Calculated properties

Compound, Space group, Case, Theory, Result
rhombohedral HgSnB₂O₆, "R3̄, no. 148", -, r²SCAN+rVV10, bulk modulus 150 GPa
ferroelectric LiNbO3, R3c, -, "derived from HSE06, and from the study of self-trapping (r²SCAN, with the carrier's self-interaction removed), with any spin-orbit correction", calculated separation of the self-trapped hole level from the CBM (any SOC correction included in the gap) 2.99 eV
orthorhombic In₃Zn₂Ba₃, "Cmcm, no. 63", -, r²SCAN+rVV10, V/N 31.9 Å³/atom
orthorhombic SrSnO3, Pnma, (120) surface, r2SCAN meta-GGA, surface formation energy 1.51 J m-2